Computed values

Ga3ScAl2N6 (P31m, No. 157), +1% biaxial strain in the (0001) plane, other dimensions held by GGA-PBE → electron effective mass m* 0.23 m0